Simulation summary

ZnSc4Ga2SnS12 in P21, no. 4
functional: DFT-HSE06
calculated band gap: 2.76 eV

TlI-type AgCl
functional: DFT-HSE06
calculated band gap: 1.88 eV
experimental value: AgCl (rock-salt, Fm-3m): band gap 3.2 eV (300 K, indirect)

ordered AlSb0.5As0.5 in Pmm2, no. 25
functional: G0W0 with spin-orbit coupling
calculated band gap: 1.30 eV

AgNb2Se4 in Cmce, no. 64
functional: DFT-HSE06
calculated band gap: 0.43 eV

Li6MgTe4 in Fd-3m, no. 227
functional: DFT-HSE06
calculated band gap: 3.29 eV